MgSc₂B₆ (P6/mmm) / HSE06 hybrid DFT (remark: doubtful: it includes the strain energy of another functional's geometry) / formation energy -0.66 eV atom⁻¹